DFT results

Calculations on 3R-gallium monoselenide (+2% biaxial strain in the (0001) plane) with PBE+D3 (remark: doubtful: the gap is so narrow that the bands may be inverted) yield a hole effective mass (harmonic mean over directions) of 0.117 m0. In experiments on GaSe (phase not stated), the hole mass is 0.5 m_e (density-of-states, approximate value, p-type, Hall constant). With GLLB-SC, we obtain for orthorhombic InAl3Sb4 (Amm2) (+2% uniaxial strain along [001]) a hole effective mass (harmonic mean over directions) of 0.145 m0. With r²SCAN, we obtain for W2MoO9 (Cmmm) (-1.5% biaxial strain in the (001) plane) (remark: doubtful) a hole effective mass (harmonic mean over directions) of 1.813 m0. With PBEsol, we obtain for monoclinic zirconium titanate (P21/m) (at 3 GPa) (remark: doubtful: the cell's symmetry or starting geometry may have kept it from a lower structure) a hole effective mass (harmonic mean over directions) of 2.548 m0.